First-principles data

- orthorhombic ordered Sn0.2Ge0.4Si0.4 (#44), +1.5% axial strain in the [100] direction: GGA-PBEsol density of states within about 0.2 eV of the Fermi level 0.042 states/eV per atom, energy relative to the unstrained cell 1.709 meV/atom, uniaxial stress, positive in tension 1.603 GPa
- hexagonal TaMn5 (#189): r²SCAN net magnetic moment 2.92 μB per atom
- Ti2Ag5 (R-3m), at 12 GPa: r²SCAN lattice constant a 2.833 Å, lattice constant c 47.83 Å, density 9.514 g/cm³, mean distance to the nearest neighbour 2.784 Å, shortest distance from Ti to its first shell of neighbours 2.701 Å, longest distance from Ti to its first shell of neighbours 2.833 Å
- cubic GaMn3 (#221): PBEsol+DMFT largest lasting moment of a d shell in the paramagnet 3.178 μB, largest instantaneous moment of a d shell 3.430 μB